According to r²SCAN, rhombohedral BaMgNi2O6 (R-3, rhombohedral) has a formation energy of -1.84 eV/atom.
According to r²SCAN, hexagonal SrAl2O(BO3)2 (P-6, hexagonal) has a formation energy of -3.06 eV/atom.
At the r²SCAN level, CoAlB4 (Cmmm) shows a formation energy of 0.04 eV/atom.
At the r2SCAN+rVV10 level, tetragonal CaLaY2Te4 (P4/mmm, tetragonal) shows a formation energy of -1.68 eV/atom.
According to r2SCAN+rVV10, NaBaP (P-62m) has a formation energy of -0.99 eV/atom.
At the r²SCAN level, orthorhombic Mn2NSe (Cmcm, orthorhombic) shows a formation energy of -0.66 eV/atom.
According to r2SCAN+U, rhombohedral lithium zinc vanadate (R3, rhombohedral) has a formation energy of -2.26 eV/atom.
At the HSE06+D3 level, hexagonal cesium dibromochloride (P63/mmc, hexagonal) shows a formation energy of -1.11 eV/atom.